Calculated properties

Li6C3Cl2 in Pbca was studied in DFT-r2SCAN, where its lattice thermal conductivity along the a axis at 300 K from the Boltzmann transport equation with r2SCAN equals 1.83 W m⁻¹ K⁻¹, its b-axis lattice thermal conductivity at 300 K from the Boltzmann transport equation with r2SCAN equals 1.84 W m⁻¹ K⁻¹, its lattice thermal conductivity along the c axis at 300 K (BTE, r2SCAN) equals 1.86 W m⁻¹ K⁻¹, its r2SCAN BTE mean free path Λ_50 at 50% thermal conductivity accumulation at 300 K equals 12.4 nm, its isotopically pure average lattice thermal conductivity at 300 K (r2SCAN, BTE) equals 1.87 W m⁻¹ K⁻¹ and its relative weight of four-phonon processes in the scattering of heat-conducting phonons at 300 K (r2SCAN Boltzmann transport) equals 11.5 %.
Within DFT-HSE06, Mo2Hf2KRbCs2N8 in Pca2_1 is found to have a magnetic moment of 0.00 μB/atom.
Ag2Ti2VO10P in P2_1 was studied in r2SCAN+rVV10, where its lattice thermal conductivity along the a axis at 300 K from the Boltzmann transport equation with r2SCAN equals 1.67 W m⁻¹ K⁻¹, its b-axis lattice thermal conductivity at 300 K from the Boltzmann transport equation with r2SCAN equals 1.57 W m⁻¹ K⁻¹, its lattice thermal conductivity along the c axis at 300 K (BTE, r2SCAN) equals 1.59 W m⁻¹ K⁻¹, its r2SCAN BTE mean free path Λ_50 at 50% thermal conductivity accumulation at 300 K equals 2.0 nm, its isotopically pure average lattice thermal conductivity at 300 K (r2SCAN, BTE) equals 1.64 W m⁻¹ K⁻¹ and its relative weight of four-phonon processes in the scattering of heat-conducting phonons at 300 K (r2SCAN Boltzmann transport) equals 16.6 %.
Within r2SCAN+rVV10, a (10-1) slab of IrMnGd2B4 in P2_1/m is found to have a surface formation energy of 2.02 J/m2.
In6HfS8 in Fm-3m was studied in r2SCAN+rVV10, where its calculated energy gap equals 0.00 eV.
Within DFT-r2SCAN, LaNiAsO6 in P-6c2 is found to have a magnetic moment of 0.00 μB/atom.
Within r2SCAN+rVV10, a (114) slab of La4As3 in I4/mmm is found to have a surface formation energy of 0.97 J/m2.
Within DFT-PBEsol, Ni3Ge2 in P-6m2 is found to have a volume of 12.7 A^3/atom.
Sn3InCu4Mg4 in P-43m was studied in DFT-r2SCAN, where its modulus of elasticity in shear equals 39 GPa and its elastic modulus equals 98 GPa.
Within r2SCAN+rVV10, chalcopyrite CdGeAs2 is found to have a B_0 of 64 GPa. Measurements on it find a bulk modulus of 70 GPa.
Within PBEsol against the same structure relaxed again, W3Y2O12 in P-1 (compare: structure) is found to have a PBEsol energy relative to the lower-energy structure in its trial report of 32 meV/atom.
Within DFT-r2SCAN, Al12Be12RuLi4 in I-43m is found to have a D_calc of 2.63 g cm⁻³, an energy above the convex hull of competing phases of 169 meV/atom, a cohesive energy E_c of 3.47 eV atom⁻¹ and a total DOS at the Fermi energy of 0.27 per eV per atom.
Within rev-vdW-DF2, Na2N in Fmm2 is found to have a D_calc of 1.40 g cm⁻³, an energy above the convex hull of competing phases of 60 meV/atom and a total DOS at the Fermi energy of 0.49 per eV per atom.
SnTiO3 in R3m was studied in Meep, on r2SCAN with the gap of HSE06, where its metalens zone efficiency at 633 nm equals 67 %.
Within DFT-r2SCAN, Hf2FeNiAs2 in I-42d is found to have a calculated energy gap of 0.91 eV.
Within DFT-r2SCAN, ScAlB2O6 in R-3 is found to have an absolute ratio of negative- to positive-Grüneisen mode contributions to thermal expansion at 300 K, calculated with r²SCAN of 1 % and an α_V/3 at 300 K (r2SCAN, full QHA) of 5.3 10⁻⁶/K.